Within MACE-MPA-0 (machine-learned potential), CuAu2SbSe4 (I-42m) is found to have a lowest optical-branch frequency at the BZ center (negative for an imaginary mode) of 15.52 1/cm.

LaAgSSe (R-3m) was studied in r²SCAN, where its lowest optical-branch frequency at the BZ center (negative for an imaginary mode) equals 28.97 1/cm.

LuKSe2 (P-3m1) (+2% biaxial strain in the (10-10) plane, other dimensions held) was studied in r²SCAN, where its lowest optical-branch frequency at the BZ center (negative for an imaginary mode) equals 71.22 1/cm, its average electronic part of the relative permittivity equals 4.877 and its mean long-wavelength refractive index equals 2.208.

Within PBEsol, Ta4GeSi7 (Pmm2) is found to have a lowest optical-branch frequency at the BZ center (negative for an imaginary mode) of 133.4 1/cm, a λep of 0.278 and an electron MFP at 300 K of 13.35 nm.

Ru2Nb (Fd-3m) was studied in PBEsol, where its lowest optical-branch frequency at the BZ center (negative for an imaginary mode) equals -120.5 1/cm.

Within r2SCAN+D3(BJ), C2H6Zn (P2_1/c) is found to have a lowest optical-branch frequency at the BZ center (negative for an imaginary mode) of 49.96 1/cm.

Within PBEsol, Zn2MgO3 (I4/mmm) (at 1.5 GPa) is found to have a lowest optical-branch frequency at the BZ center (negative for an imaginary mode) of 124.9 1/cm, a mean κ_lat (T = 300 K) of 13.75 W/m-K, a κph(300 K) perpendicular to the c axis of 14.96 W/m-K and an average κL at 300 K (isotopically pure) of 13.95 W/m-K.

Al4P3Sb (Amm2) was studied in r²SCAN, where its lowest optical-branch frequency at the BZ center (negative for an imaginary mode) equals 69.01 1/cm, its mean κ_lat (T = 300 K) equals 37.90 W/m-K and its average κL at 300 K (isotopically pure) equals 38.52 W/m-K.

Within AM05, CuAg (Pmmn) is found to have a lowest optical-branch frequency at the BZ center (negative for an imaginary mode) of 77.44 1/cm.

zinc sulfide (P3m1) (-1% biaxial strain in the (10-10) plane) was studied in HSE06, where its lowest optical-branch frequency at the BZ center (negative for an imaginary mode) equals 33.15 1/cm.

Within r²SCAN, AlGa2In2Sb5 (I-4m2) is found to have a lowest optical-branch frequency at the BZ center (negative for an imaginary mode) of 38.56 1/cm, a mean κ_lat (T = 300 K) of 14.05 W/m-K, a κph(300 K) perpendicular to the c axis of 16.24 W/m-K and an average κL at 300 K (isotopically pure) of 14.19 W/m-K.

GeSiC2 (R3m) (+1% uniaxial strain along [0001]) was studied in PBEsol, where its lowest optical-branch frequency at the BZ center (negative for an imaginary mode) equals 166.2 1/cm, its mean κ_lat (T = 300 K) equals 180.8 W/m-K, its κph(300 K) perpendicular to the c axis equals 206.8 W/m-K, its lattice contribution to the c-axis thermal conductivity at 300 K equals 128.7 W/m-K and its average κL at 300 K (isotopically pure) equals 229.5 W/m-K.

GaAl2As2Sb (Imm2) (+3.6% biaxial strain in the (010) plane) was studied in r²SCAN, where its lowest optical-branch frequency at the BZ center (negative for an imaginary mode) equals 79.16 1/cm, its mean κ_lat (T = 300 K) equals 26.93 W/m-K and its average κL at 300 K (isotopically pure) equals 27.42 W/m-K.

Within HSE06, CuLaGe2 (R-3m) is found to have a lowest optical-branch frequency at the BZ center (negative for an imaginary mode) of 98.03 1/cm.

Within PBEsol, GeSiC (Imm2) (-3% uniaxial strain along [100]) is found to have a lowest optical-branch frequency at the BZ center (negative for an imaginary mode) of 121.4 1/cm.

CrTa5 (C2/m) (+2% uniaxial strain along [001]) was studied in r²SCAN, where its lowest optical-branch frequency at the BZ center (negative for an imaginary mode) equals 98.16 1/cm.

Co3TaTi4 (P4/mmm) (+1.6% uniaxial strain along [110]) was studied in PET-OMat-S (machine-learned potential), where its lowest optical-branch frequency at the BZ center (negative for an imaginary mode) equals 63.47 1/cm.

Within PBEsol, Al4P3As (I-42m) (+1.2% uniaxial strain along [001]) is found to have a lowest optical-branch frequency at the BZ center (negative for an imaginary mode) of 120.1 1/cm, a mean κ_lat (T = 300 K) of 39.46 W/m-K, a κph(300 K) perpendicular to the c axis of 40.16 W/m-K, a lattice contribution to the c-axis thermal conductivity at 300 K of 38.07 W/m-K and an average κL at 300 K (isotopically pure) of 39.46 W/m-K.

NiPt2Ru3 (P4/mmm) (+0.75% biaxial strain in the (100) plane) was studied in PBEsol, where its lowest optical-branch frequency at the BZ center (negative for an imaginary mode) equals 86.54 1/cm.

Within CHGNet 0.3.0 (machine-learned potential), HfCo2Si2 (I4/mmm) (+1.5% biaxial strain in the (100) plane, other dimensions held) is found to have a lowest optical-branch frequency at the BZ center (negative for an imaginary mode) of 44.66 1/cm.

GaYLaSi (Amm2) was studied in MACE-MPA-0 (machine-learned potential), where its lowest optical-branch frequency at the BZ center (negative for an imaginary mode) equals 93.22 1/cm.

Within r²SCAN, GaTi4Ge (P-6m2) (on the lattice of Ti4GaSn) is found to have a lowest optical-branch frequency at the BZ center (negative for an imaginary mode) of 117.6 1/cm.

Within HSEsol, Pt2Ti3Si (P4/mmm) (on the lattice of Ti3Pt2Ga) is found to have a lowest optical-branch frequency at the BZ center (negative for an imaginary mode) of 62.46 1/cm.

Within PET-OMAD-S (machine-learned potential), Zn4RhIrSi2 (P-6m2) is found to have a lowest optical-branch frequency at the BZ center (negative for an imaginary mode) of 76.32 1/cm.